compound; space group; case; theory; remark; result
Bi2CoTi4; C2/c; v_Bi^0 center, 28-atom supercell; GGA-PBEsol; doubtful: it relaxed to a cell whose proportions differ from the given one's by over 8%; density of states within about 0.4 eV of the Fermi energy 1.121 states/eV per atom
VMo3Se4Te4; P1; Va_Te^0 center (site 3 of 4), 24-atom supercell; rVV10; doubtful: it relaxed to a cell whose proportions differ from the given one's by over 8%; "density of states within about 0.4 eV of the Fermi energy 0.470 states/eV per atom; spin polarisation of the electronic states near the Fermi level -7.15 %; net spin magnetization integrated over the cell 1.055 μB; maximum site-projected spin moment 0.495 μB"
Ba2WInO6; Fm-3m; -; HSE; doubtful: the cells may be in different spin or electronic states, so their differences needn't come from the stated change; density of states within about 0.4 eV of the Fermi energy 0.541 states/eV per atom
Al4W; Cm; -; MGGAC; -; density of states within about 0.4 eV of the Fermi energy 0.270 states/eV per atom